First-principles data

Zn2(AsO4)(OH) (Pnnm, orthorhombic) / r2SCAN shifted to the HSE06 gap / threshold energy for direct absorption of 1 per micrometer 4.97 eV / calculated onset–gap separation (E_onset − E_gap) 0.80 eV / threshold energy for direct absorption of 10 per micrometer 5.85 eV / direct absorption coefficient at 589 nm 0.00 per μm / maximum theoretical PV efficiency for a 0.5-micrometer-thick absorber (direct absorption only) 0.0 %
NbAsSe3 (Pnma) / r2SCAN+rVV10 / DOS at the Fermi level 0.33 per eV per atom
La3YGa4 (P4/mmm, tetragonal) / r²SCAN / lanthanum 5d occupation number per atom 2.2 / occupied La 5d band centre relative to E_F -1.91 eV / lanthanum 4f occupation number per atom 0.2 / occupied La 4f band centre relative to E_F -1.02 eV / yttrium 4d occupation number per atom 2.1 / occupied Y 4d band centre relative to E_F -2.19 eV
CdZnTeSe (R3m, rhombohedral) / r2SCAN+rVV10 / compression modulus 50 GPa
La2ICl5 (Pm, monoclinic) / r2SCAN+rVV10 / hole effective mass along the b axis 1.9 m_0 / hole effective mass at 5° from [101] 2.6 m_0 / hole effective mass at 2° from [10−1] 9.1 m_0
BaMnSe2 (P21/c, monoclinic) / r2SCAN+rVV10 / density-of-states mass of conduction electrons 1.8 m_0 / effective density of states in the conduction band at room temperature 6.3e+19 per cm³ / splitting between the lowest CB and the next like-spin CB 0.16 eV / valence-band hole effective mass 1.1 m_0 / effective hole mass for density of states calculations 2.9 m_0 / N_v at room temperature 1.2e+20 per cm³
Ba2In7Ga (P-4m2, tetragonal) / r²SCAN / wavelength of the reflectance dip 670 nm / reflectivity at the dip wavelength 58 %
La4Au3Ga (Pmm2, orthorhombic) / r²SCAN / average Bader volume of La 24.5 Å^3 / average Bader volume of Au 32.1 Å^3 / average Bader volume of Ga 28.7 Å^3
KNF6 (R-3m, rhombohedral) / r²SCAN / calculated electronic band gap 2.4 eV
CoSc2SnO6 (R3, rhombohedral) / r2SCAN+U / energy separation to the next valence band of the same spin 0.00 eV
Zr5Mn4Rh (P4/mmm, tetragonal) / r²SCAN / largest local spin moment inside an integration sphere 3.70 μB
Sc3NiGa3 (C2/m) / r²SCAN / Sc 3d PDOS at E_F (states/eV/Sc atom) 0.67 / Ni 3d PDOS at E_F (states/eV/Ni atom) 0.40 / Ga 4s PDOS at E_F (states/eV/Ga atom) 0.013 / Ga 4p PDOS at E_F (states/eV/Ga atom) 0.25